With transition-state theory on HSE06-D3(BJ)//r2SCAN+rVV10, we obtain for the etch step (*Si)2(*SiF)SiF + HCl(g) → (*Si)2SiClF + *SiHF (HCl breaking the Si-Si dimer bond) on dimerized Si(100)-(2×1) with one terminal Si-F bond per dimer atom (periodic slab with a lateral area of 1.18 nm²) (remark: r2SCAN+rVV10 missed its lab check on barriers) a base-10 logarithm of the reaction rate in s⁻¹ per unoccupied site, starting from the gaseous reactant at 1 Torr and 25 °C of -19.2, a base-10 logarithm of the reaction rate in s⁻¹ per unoccupied site, starting from the gaseous reactant at 1 Torr and 250 °C of -9.8, a base-10 logarithm of the reaction rate in s⁻¹ per unoccupied site, starting from the gaseous reactant at 1 Torr and 600 °C of -4.7, a log10 of the rate constant in s⁻¹ for reaction from the adsorbed state at 25 °C of -12.7 and a log10 of the rate constant in s⁻¹ for reaction from the adsorbed state at 250 °C of -2.3.
Calculations on the reaction O-H* + BCl3 → O-BCl2* + HCl (first ligand exchange) on non-crystalline SiO2 with 4.1 surface OH per nm² (1.45 nm² slab cell) with transition-state theory on ωB97M-V//r2SCAN+rVV10 with a CCSD(T) cluster correction (remark: r2SCAN+rVV10 missed its lab check on barriers; one patch of a glass that a learned potential made) yield a log₁₀ of the rate of crossing the barrier from the gas, per free site, in s⁻¹, at p = 1 Torr and T = 300 °C of 4.1, a log₁₀ of the rate of crossing the barrier from the gas, per free site, in s⁻¹, at p = 1 Torr and T = 400 °C of 3.6, a log10 of the rate constant in s⁻¹ from the adsorbed state at 100 °C of 7.8, a log10 of the rate constant in s⁻¹ from the adsorbed state at 200 °C of 8.9, a log10 of the rate constant in s⁻¹ from the adsorbed state at 300 °C of 9.6 and a log10 of the rate constant in s⁻¹ from the adsorbed state at 400 °C of 10.1.